Task: estimate the r²SCAN+D3(BJ)-ATM result for the (110) surface plane of O₈Sn₃Sr₂ [C2/m] (16.7 Å slab).
Answer: electron affinity (EA) 3.10 eV

Q: What does DFT-PBEsol give for the (001) surface plane of ZnMoO₄ (zinc molybdenum oxide) [P2/c] (9.7 Å slab)?
A: The electron affinity (EA) is 5.04 eV.

Task: estimate the DFT-HSE06 result for the (110) surface of NbRhSb [F-43m] (4.3 Å film).
Answer: electron affinity (EA) 4.19 eV

Q: What does r²SCAN+D3(BJ)-ATM give for the (100) surface plane of InP (indium monophosphide) [P4₂/mnm] (7.2 Å slab)?
A: The electron affinity (EA) is 3.87 eV.
In the lab, InP (F-43m) shows an electron affinity of 4.3 eV ((100) face, cleaned and annealed surface, UV photoemission).

Q: What does DFT-HSE06 give for the (010) surface plane of BeCd₂SeTe₂ [Imm2] (8.5 Å slab)?
A: The electron affinity (EA) is 3.49 eV.

Q: What does DFT-r2SCAN give for the (110) surface plane of RhSbTh [F-43m] (11.7 Å slab)?
A: The electron affinity (EA) is 3.29 eV.

Q: What does HISS+SOC give for the (100) surface of CsLi2Sb [Pmmn] (19.1 Å film)?
A: The electron affinity (EA) is 2.08 eV.

Task: estimate the DFT-r2SCAN result for the (010) surface plane of GaTaO₄ (gallium orthotantalate) [Pnc2] (11.6 Å slab).
Answer: electron affinity (EA) 4.44 eV

Task: estimate the HSE03 result for the (100) surface plane of Hg₃SeTe₂ [I-4m2] (4.5 Å slab).
Answer: electron affinity (EA) 3.80 eV

Task: estimate the DFT-PBEsol result for the (11-20) surface of HfTe [P-6m2] (7.4 Å film).
Answer: electron affinity (EA) 3.68 eV

Q: What does r²SCAN+D4 give for the (010) surface plane of Cd₃SSeTe [Cc] (7.5 Å slab)?
A: The electron affinity (EA) is 4.03 eV.

Q: What does SCAN give for the (110) surface plane of AuLiS₂ [C2/m] (12.6 Å slab)?
A: The electron affinity (EA) is 4.72 eV.

Task: estimate the DFT-PBEsol result for the (11-20) surface plane of Ga₄InP₅ [R3m] (3.9 Å slab).
Answer: electron affinity (EA) 3.79 eV

Q: What does r²SCAN+rVV10 give for an isolated sheet of GeS₅Se₅Sn₄ [Cm] (2 ML) (remark: doubtful)?
A: The electron affinity (EA) is 5.85 eV.

Task: estimate the DFT-r2SCAN result for the (001) surface plane of BrI₂La [P2₁/m] (22.5 Å slab).
Answer: electron affinity (EA) 3.98 eV

Task: estimate the DFT-HSE06 result for the (10-10) surface plane of Cs₃CuRb₂Sb₂ [R-3m] (9.0 Å slab).
Answer: electron affinity (EA) 1.41 eV

Q: What does HSE06+D3 give for an isolated sheet of Pt₄S₃Se₅ [Cm] (2 ML) (remark: doubtful)?
A: The electron affinity (EA) is 4.05 eV.

Q: What does DFT-PBEsol give for the (111) surface plane of K₂NiF₆ (dipotassium hexafluoronickelate) [Fm-3m] (14.0 Å slab)?
A: The electron affinity (EA) is 5.72 eV.

Q: What does r²SCAN+rVV10 give for the (10-10) surface plane of Pb₂S₃Se₃Sn₄ [P-3m1] (3.6 Å slab)?
A: The electron affinity (EA) is 3.98 eV.

Q: What does DFT-PBEsol give for the (100) surface plane of N₂SrTi [P4/nmm] (9.6 Å slab)?
A: The electron affinity (EA) is 2.21 eV.

Task: estimate the HISS result for a sheet of In4Se3S [Pm] (2 layers) (remark: doubtful).
Answer: electron affinity (EA) 4.34 eV

Q: What does DFT-r2SCAN give for the (101) surface plane of I₄SeTl₂ [I4/mmm] (17.6 Å slab)?
A: The electron affinity (EA) is 4.05 eV.

Q: What does HISS+SOC give for the (100) surface plane of CsHO [Pnma] (8.8 Å slab)?
A: The electron affinity (EA) is 0.57 eV.

Q: What does DFT-r2SCAN give for the (11-20) surface plane of LiSbO₃ (lithium metaantimonate) [R-3c] (5.2 Å slab)?
A: The electron affinity (EA) is 5.32 eV.

Q: What does r²SCAN+D4 give for the (010) surface of Ga2AlB2P5 [Cm] (7.1 Å film)?
A: The electron affinity (EA) is 4.45 eV.

Q: What does DFT-PBEsol give for the (100) surface plane of AgCl₆CuTl₂ [I4/mmm] (6.9 Å slab)?
A: The electron affinity (EA) is 6.06 eV.

Q: What does DFT-PBEsol give for the (010) surface plane of Ag₂BaS₄V [I222] (3.5 Å slab)?
A: The electron affinity (EA) is 4.28 eV.

Task: estimate the rMS-RPBEl result for an isolated sheet of AsITe [P2₁/m] (thickness 1 layer).
Answer: electron affinity (EA) 4.09 eV

Task: estimate the DFT-HSE06 result for the (100) surface plane of S₂Sb₆Te₇ [C2/m] (8.3 Å slab).
Answer: electron affinity (EA) 3.87 eV

Q: What does DFT-r2SCAN give for an isolated sheet of H₂INa [P2₁/m] (3 ML)?
A: The electron affinity (EA) is 1.02 eV.

Q: What does DFT (LDA) give for the (101) surface plane of rutile tin(IV) oxide [P4₂/mnm] (8.0 Å slab)?
A: The electron affinity (EA) is 6.69 eV.
As measured, SnO2 (P42/mnm) has an electron affinity of 4.8 eV.

Q: What does DFT-HSE06 give for an isolated sheet of PbS₂Sn [P2₁/c] (3 ML)?
A: The electron affinity (EA) is 2.93 eV.